Computed values

Within TASK, a regular Sn-Al bond with added 2 H near the interface of amorphous Al2O3 on SnO(001) (0.7 Å into the SnO from interface 1) (remark: one site in one model; shallow levels aren't counted; the passivant doesn't stay bonded at the defect; the defect moves or rebonds away from this site) is found to have a stable charge state for EF from EV to EC in SnO of 2 e.